First-principles data

PBEsol gives MgLa2FeSe6 in No. 148 a volume of 22.5 Å³/atom.
r2SCAN gives CuBC4N4 (copper(I) tetracyanoborate) in No. 215 (+1.2% biaxial strain in the (111) plane) (remark: without LO-TO splitting) a top optical phonon of 2311 cm-1.
MS1 gives Mg6TiO8 in No. 225 (-0.75% uniaxial strain along [001]) a volume of 10.0 Å³/atom.
r²SCAN+SOC predicts that Sc2HfTe4 in Cmmm has a density of states within about 0.2 eV of the Fermi level of 0.599 states/eV per atom.
HSE06 predicts that FePtAgNi5 in P4/mmm has a net moment of 0.98 μB/atom.
MACE-MPA-0 (machine-learned potential) predicts that Mn2Fe4AlSn5 in No. 71 has a transverse speed of sound in a polycrystal of 2.582 km/s and an elastic Debye temperature of 327.4 K.
r²SCAN+rVV10 predicts that Nb3W3AlSn in No. 146 has a volume of 16.9 Å³/atom.
rMS-RPBEl gives VTa4NbC6 in P3m1 a volume of 10.8 Å³/atom.
HSE06 gives Zr2CAs in No. 160 a volume of 16.3 Å³/atom.
HSE06 predicts that TiVW2 in No. 65 has a lowest optical phonon at the zone centre (negative if imaginary) of 82.28 cm⁻¹.
MACE-MPA-0 (machine-learned potential) predicts that BeCuAgSiS4 in No. 82 has a bulk modulus of 73 GPa.
PET-OMat-S (machine-learned potential) gives BaFeO3 in No. 221 (-2.25% biaxial strain in the (001) plane) a lowest optical phonon at the zone centre (negative if imaginary) of 145.8 cm⁻¹.
r²SCAN+D4 predicts that BaSrGa4O8 in No. 216 has an energy of formation of -2.19 eV/atom.
HISS predicts that anti-CdI2-type Ti2O in P-3m1 has a density of states within about 0.2 eV of the Fermi level of 0.227 states/eV per atom and a mean Fermi velocity of 5.556 10⁵ m/s.
PBEsol predicts that NaYW2O8 in No. 82 (on the lattice of NaBiW2O8) (remark: without LO-TO splitting) has a top optical phonon of 896 cm-1.
HSE06 predicts that FrNiH in No. 63 (remark: without LO-TO splitting) has a top optical phonon of 1558 cm-1.
PBEsol gives K2Ca2BiAs in P4mm (-0.75% biaxial strain in the (001) plane) a lowest optical phonon at the zone centre (negative if imaginary) of 45.82 cm⁻¹.
r2SCAN predicts that Nb2CrMo3 in No. 166 has a volume of 16.3 Å³/atom.
HISS gives Ag2Te2Se in C2/m (+3.6% shear strain between [100] and [010]) (remark: without LO-TO splitting) a top optical phonon of 216 cm-1.
r2SCAN gives HfZrAg2Cu2Al2 in No. 115 (on the lattice of HfZrPd2Cu2Al2) a resistivity from phonons at 300 K (in the basal plane) of 20.84 μΩ cm, a resistivity from phonons at 300 K (along c) of 21.27 μΩ cm, an electron-phonon coupling constant λ of 0.454 and an electrons' mean free path at 300 K of 6.210 nm.
PBEsol gives RbIrS2 in R-3m a density of states within about 0.2 eV of the Fermi level of 0.344 states/eV per atom and a mean Fermi velocity of 2.527 10⁵ m/s.
GFN1-xTB (tight binding) gives B2NP in No. 115 (-3% biaxial strain in the (110) plane) (remark: without LO-TO splitting) a top optical phonon of 982 cm-1.
SevenNet-l3i5 (machine-learned potential) gives Tl3SO4F in No. 215 an energy of formation of -1.37 eV/atom.
PBEsol predicts that ordered Sc0.5In0.5N in No. 166 has an energy of formation of -0.94 eV/atom.